r2SCAN gives a (101)-oriented film of Al5Cu2 (film thickness ~8 Å) (remark: doubtful) a density of states within about 0.2 eV of the Fermi level of 0.330 states/eV per atom.
optB88-vdW predicts that a (001)-oriented film of Ta3GeSi5 (~13 Å thick ({0001} of the parent hexagonal lattice)) has a density of states within about 0.2 eV of the Fermi level of 0.647 states/eV per atom.
MGGAC gives CaCu2In (space group Pmma) a density of states within about 0.2 eV of the Fermi level of 0.394 states/eV per atom.
HSE06 gives Nb2TaC2 (space group R-3m) a density of states within about 0.2 eV of the Fermi level of 0.270 states/eV per atom.
r2SCAN predicts that IrFe3(0001) (space group R-3m) (3.4 Å thick layer) has a density of states within about 0.2 eV of the Fermi level of 0.778 states/eV per atom, a spin polarisation near the Fermi level of -37.46 % and a largest spin moment on one atom of 3.151 μB.
r2SCAN predicts that a (10-10)-oriented film of AlLa6Sb2 (thickness t ≈ 7 Å (ordered-cell indices)) has a density of states within about 0.2 eV of the Fermi level of 1.500 states/eV per atom.
LDA gives CoFeLa2CGe2(010) (space group Cm) (8.0 Å thick layer) a density of states within about 0.2 eV of the Fermi level of 0.834 states/eV per atom.
OFR2 gives SnZnRh(110) (space group F-43m) (10.7 Å thick layer) (remark: doubtful) a density of states within about 0.2 eV of the Fermi level of 0.512 states/eV per atom.
r²SCAN+rVV10 gives the (11-20) surface of Ni3AuSn6 (space group R-3m) (8.5 Å film) a density of states within about 0.2 eV of the Fermi level of 0.418 states/eV per atom.
r2SCAN gives Zr2Hf2N3(110) (space group C2/m) (9.2 Å thick layer) a density of states within about 0.2 eV of the Fermi level of 0.526 states/eV per atom.
HSEsol gives TaHfS2Se2 (space group Cm) a density of states within about 0.2 eV of the Fermi level of 0.293 states/eV per atom.
HSE06 gives IrRu3(11-20) (space group P-6m2) (8.1 Å thick layer) a density of states within about 0.2 eV of the Fermi level of 0.933 states/eV per atom.
r2SCAN predicts that CuSc3O (space group Cmcm) has a density of states within about 0.2 eV of the Fermi level of 0.833 states/eV per atom.
SG4 predicts that Pt2RhB(100) (space group Pmmn) (5.6 Å thick layer) (remark: doubtful: the cells may differ in a second way, such as a distortion that only some of them made, so their differences needn't come from the stated change) has a density of states within about 0.2 eV of the Fermi level of 0.810 states/eV per atom.
r2SCAN predicts that Cu2YLiP2(10-10) (space group P-3m1) (13.6 Å thick layer) has a density of states within about 0.2 eV of the Fermi level of 0.086 states/eV per atom.
HSE12s gives the (010) surface of Y6AsSe5 (space group C2/m) (18.1 Å film) a density of states within about 0.2 eV of the Fermi level of 0.412 states/eV per atom.
r2SCAN gives a (0001)-oriented film of Pd4Sc3Mg2 (thickness t ≈ 9 Å (ordered-cell indices)) a density of states within about 0.2 eV of the Fermi level of 0.655 states/eV per atom.
HSE12 gives GaHf2N(10-10) (space group P6_3/mmc) (11.0 Å thick layer) a density of states within about 0.2 eV of the Fermi level of 0.293 states/eV per atom.
HSE06 gives Ni3Te2Se4(110) (space group C2/m) (14.4 Å thick layer) a density of states within about 0.2 eV of the Fermi level of 0.443 states/eV per atom.
PBEsol gives the (11-20) surface of CoAg3Cu2 (space group P3m1) (6.8 Å film) a density of states within about 0.2 eV of the Fermi level of 0.590 states/eV per atom and a largest spin moment on one atom of 1.817 μB.
HSEsol predicts that the (100) surface of Ag4Cu (space group Cmcm) (5.9 Å film) has a density of states within about 0.2 eV of the Fermi level of 0.279 states/eV per atom.
LDA predicts that InNiY2 (space group P4/mmm) has a density of states within about 0.2 eV of the Fermi level of 0.645 states/eV per atom.
r²SCAN+SOC gives CuRh3Ti2(10-10) (space group P-3m1) (11.1 Å thick layer) a density of states within about 0.2 eV of the Fermi level of 0.589 states/eV per atom.
HSE06 predicts that RuCrMo2N4(11-20) (space group P3m1) (7.0 Å thick layer) has a density of states within about 0.2 eV of the Fermi level of 0.324 states/eV per atom.
LDA gives Cr3V (space group Cmcm) a density of states within about 0.2 eV of the Fermi level of 0.577 states/eV per atom.
HSE06 predicts that Pt2Co(001) (space group I4_1/amd) (17.2 Å thick layer) has a density of states within about 0.2 eV of the Fermi level of 0.376 states/eV per atom, a spin polarisation near the Fermi level of -8.98 % and a largest spin moment on one atom of 2.687 μB.
r2SCAN predicts that In2Ba3Ge2(100) (space group Immm) (11.2 Å thick layer) has a density of states within about 0.2 eV of the Fermi level of 1.005 states/eV per atom.
r2SCAN gives the (001) surface of Ru4Ni (space group Immm) (13.1 Å film) a density of states within about 0.2 eV of the Fermi level of 1.049 states/eV per atom.
LDA predicts that a (11-20) film of Hf4InC2Sb (about 8 Å thick (on the ordered crystal's own axes), with Bi for the outermost Sb) has a density of states within about 0.2 eV of the Fermi level of 0.538 states/eV per atom.
r2SCAN gives the (10-10) surface of IrCo4Pt (space group P-3m1) (6.8 Å film) a density of states within about 0.2 eV of the Fermi level of 0.970 states/eV per atom, a spin polarisation near the Fermi level of -49.80 % and a largest spin moment on one atom of 2.182 μB.
HSE06 gives SnIn4Mg4(001) (space group I4/mmm) (4.4 Å thick layer) a density of states within about 0.2 eV of the Fermi level of 0.444 states/eV per atom.
r2SCAN predicts that Ni4Co4Fe(001) (space group I4/mmm) (3.5 Å thick layer) (remark: doubtful) has a density of states within about 0.2 eV of the Fermi level of 0.754 states/eV per atom and a spin polarisation near the Fermi level of -81.39 %.